First-principles data

O vacancy close to the interface between SiO₂ and the underlying Si₃N₄, layer: amorphous SiO₂, distance from interface 2: 4.1 Å, bonded atoms: 2 Si; hybrid DFT (HSE06) (remark: one site in one model; includes a wider rearrangement of the stack; not converged with the cell's size; this method missed its lab check); effective electron correlation energy, U_eff, of the defect in charge state -1 0.31 eV
interstitial O atom near the interface of a SiO₂ layer on Si(110), depth 0.3 Å in Si (interface 1), bonded to 3 Si in charge state +2 and to 2 Si in charge state 0; hybrid DFT (HSE06) (remark: one site in one model; its depth differs with its charge; this method missed its lab check); effective electron correlation energy, U_eff, of the defect in charge state +1 -1.61 eV
O vacancy in the vicinity of the a-InGaZn₄O₇/a-Al₂O₃ interface, mixed Al/Ga/Zn coordination (1/1/2), 0.2 Å inside a-Al₂O₃ from interface 1; TASK (remark: one site in one model; a nearby site is lower; a lower state of another sort isn't counted; not converged with the cell's size; a lower structure may be missing; the same calculation in HSE06 missed its lab check); effective electron correlation energy, U_eff, of the defect in charge state +1 -1.10 eV
holes self-trapped as a peroxide in the +2 charge state in amorphous gallium zinc oxide (Ga:Zn atomic ratio 5:1), on atoms within a few Å of an O site at the top of the valence band, originally bonded to Ga at 1.86 Å, Zn at 1.96 Å, Zn at 1.97 Å, Ga at 2.14 Å; DD-PBE0 (remark: a learned potential made the glass; not checked against measurements, and a related check on crystals missed; a single hole may be bound too weakly; one site in one model); effective electron correlation energy (U) -0.35 eV